Computed values

When gaseous W(CO)4(NCMe) (name: (acetonitrile)tetracarbonyltungsten) is calculated with ωB97X-D3(BJ), the minimum Hirshfeld fragment charge of one carbonyl ligand is -0.07 e, the max. signed Hirshfeld charge on one CO ligand is 0.07 e and the stockholder charge on the acetonitrile ligand is -0.07 e.